{"formula": "Au1 Rb1 Se3", "sg": "C2/c", "xc": "G0W0 with spin-orbit coupling", "computed energy gap [eV]": 2.10}
{"formula": "Os1 P4 Si4", "sg": "P1", "xc": "DD-r2SCANH with spin-orbit coupling", "computed energy gap [eV]": 1.87}
{"formula": "As4 Be1 Mg1 Si2", "sg": "I-4", "xc": "hybrid DFT (HSE06)", "computed energy gap [eV]": 1.78}
{"formula": "Ba2 F1 O3 Y1", "sg": "P4/nmm", "xc": "hybrid DFT (HSE06)", "computed energy gap [eV]": 4.94}
{"formula": "Ba3 Ir2 O9", "sg": "P63/mmc", "xc": "hybrid DFT (HSE06)", "computed energy gap [eV]": 2.04}
{"formula": "BeGa2SnP4", "sg": "I-4", "xc": "hybrid DFT (HSE06)", "computed energy gap [eV]": 1.75}
{"formula": "Ag32O16N16SeS7", "sg": "P1", "xc": "r2SCANh", "computed energy gap [eV]": 1.67}
{"formula": "RbKHg2F6", "sg": "Pmc21", "xc": "DD-r2SCANH with spin-orbit coupling", "computed energy gap [eV]": 4.90}